DFT results

Task: estimate the vdW-DF-cx result for a Ge substitutional on P (site 1 of 2) in sodium yttrium diphosphate (No. 4) (1 in 8).
Answer: net μ_spin per cell 1 Bohr magnetons and max. atomic spin moment m_s 0.565 Bohr magnetons

Q: What does r2SCAN give for a neutral interstitial O atom in MnW2B2 (No. 127) (30-atom cell, from the pure elements) (remark: not the ground state; doubtful)?
A: The E_f is 1.42 eV.

Q: What does PBEsol give for Bi2In4Ba (No. 136)?
A: The D(E) averaged from about 0.4 eV below to about 0.4 eV above E_F is 0.482 states/eV per atom.

Q: What does PBEsol give for the (10-10) surface plane of Al3Zn2NiY3 (No. 189) (12.0 Å film)?
A: The surface energy per unit area is 1.43 J/m2.